First-principles data

| Compound | Symmetry | Case | Method | Remark | Surface formation energy [J/m^2] | experiment |
|---|---|---|---|---|---|---|
| titania | Pnma | (001) slab, slab thickness = 18.1 Å | MACE-MPA-0+D3(BJ) (machine-learned potential) | doubtful | 0.96 | TiO2 (rutile, P42/mnm): mean surface energy = 2.2 J/m² (surface enthalpy) |
| alpha-lead(II) fluoride | Pnma | (001) slab, slab thickness = 11.5 Å | r²SCAN | - | 0.26 | - |
| gallium(III) phosphide | - | (110) slab, slab thickness = 15.4 Å | r²SCAN | doubtful: it includes the strain energy of another functional's geometry | 0.91 | surface energy = 1.9 J/m² (zinc-blende, (110) face) |
| hexagonal ReB2 | P63/mmc | (10-10) surface, 7.6 Å film | GGA-PBE | - | 3.19 | - |
| iron cobalt nickel boride FeCoNi2B2 | Fmm2 | (110) slab, slab thickness = 7.3 Å | SevenNet-0 (machine-learned potential) | - | 2.14 | - |
| gallium aluminum arsenide Ga2AlAs3 | Imm2 | (100) slab, slab thickness = 4.0 Å | GGA-PBE | doubtful: it includes the strain energy of another functional's geometry | 0.49 | - |
| wurtzite boron phosphide | - | (10-10) slab, slab thickness = 5.5 Å | r²SCAN | doubtful: it includes the strain energy of another functional's geometry | 1.55 | - |
| Co-Ni compound CoNi4 | C2/m | (001) slab, slab thickness = 10.5 Å | r²SCAN | doubtful: it includes the strain energy of another functional's geometry | 2.60 | - |
| NiZnSn2 | P-3m1 | (11-20) surface, 6.2 Å film | GGA-PBEsol | - | 1.04 | - |
| Ga3NO3 | P6_3/m | (0001) slab, slab thickness = 6.2 Å | GGA-PBEsol | - | 1.11 | - |
| Pb2SeTe | Pmc21 | (010) surface, 22.6 Å film | CHGNet 0.3.0 (machine-learned potential) | - | 0.17 | - |
| rutile molybdenum dioxide | - | (100) slab, slab thickness = 9.3 Å | optB88-vdW | doubtful: it includes the strain energy of another functional's geometry | 1.67 | - |